r²SCAN gives LiMg$_{2}$ (space group No. 194) (ε_[0001] = -2%, uniaxial) (remark: doubtful) a density of states within about 0.2 eV of the Fermi level of 0.362 states/eV per atom.
DFT-LDA predicts that Pd$_{2}$Si (space group No. 139) has a density of states within about 0.2 eV of the Fermi level of 0.361 states/eV per atom and a mean Fermi velocity of 7.888 10⁵ m/s.
r²SCAN predicts that TiRh (space group No. 123) ((001) plane strained biaxially by +1.2%) has a density of states within about 0.2 eV of the Fermi level of 1.175 states/eV per atom, a mean Fermi velocity of 3.662 10⁵ m/s and a mean in-plane stress, positive in tension of 2.012 GPa.
optB88-vdW gives eta-Cu$_{2}$In (space group No. 194) (at p = 5 GPa) a density of states within about 0.2 eV of the Fermi level of 0.190 states/eV per atom.